Formula, Space group, System, Method, Remark, "Charge-state -3 relaxation volume, Fermi level pinned to the valence band edge [Å3]", "Relaxation volume at charge -3, Fermi level at the bottom of the conduction band [Å3]", "Formation energy shift per percent of tensile biaxial (001) strain, q = -3, at E_F = E_V [meV/%]", "Formation energy strain slope, uniaxial tension ∥ [100], q = -3, E_F − E_VBM = 0 [meV/%]"
monoclinic HfO2, P21/c, "complex formed by Mg at the Hf position and H at an interstitial site, most stable geometry for each charge state", HSE06, the pair may not be bound; not checked against measurements, 6.3, 6.1, -175, -180